DFT results

Compound  Symmetry  System  Theory  Calculated bandgap energy [eV]
Ge3Si13  Cm  -  PBE0@PBE  1.69
ordered Hf0.5Zr0.5O2  P-4m2  +2% uniaxial deformation along [100], cell otherwise fixed  DFT-r2SCAN  4.62